[r2SCAN+rVV10] α-cristobalite SiO2(101) with 4.9 Q³ silanols/nm², surface O atom (bonded to Si, and to Hf of the adsorbate; 0.3 Å below the adsorbate-free surface's top heavy atom) beside the adsorbed product of the step O-Hf(C5H5)(NMe2)2* + H → O-Hf(C5H5)(NMe2)* + HNMe2 (earlier: HfCp(NMe2)3 binds at O-H and loses NMe2 as HNMe2), adsorbate coverage of 0.61 per nm² (remark: the product may have lower forms): O–Si bond length = 1.60 angstrom, surface–adsorbate O–Hf bond length = 1.98 angstrom